Calculated properties

- sequential thermal exposure of Ni/Si-terminated NiSi(010) (axes b < a < c) to Ni(PF3)4, then Si2Cl6, then H2 for NiSi ALD, doses: 10 Pa for 2 s then 100 Pa for 10 s then 100 Pa for 10 s, with 5 s purges: a mean-field microkinetic model on RPBE//rev-vdW-DF2 (worse than guessing on published processes) (remark: this model missed its lab check; may include a sideways shift of the top layer, which this method favours; no growth of NiSi; that may be false, as this functional puts deposition too far uphill) net Ni deposition per ALD cycle at 400 °C 0.00 atoms/nm², net Si deposition per ALD cycle at 400 °C 0.00 atoms/nm²
- thermal ALD of Ni on Ni(111) from NiCp(NO), then NH3, doses: 10 Pa for 2 s then 100 Pa for 10 s, with 5 s purges: a mean-field microkinetic model on r2SCAN+rVV10//rev-vdW-DF2 (worse than guessing on published processes) (remark: this model missed its lab check; the model has no sink for the precursor's carbon, so any that stays limits growth; saturation is unsure, as dense layers rebuild the surface; no growth of Ni, with solid C favoured; that may be false, as this functional puts deposition too far uphill; not yet steady) net Ni deposition per ALD cycle at 100 °C 0.0067 atoms/nm²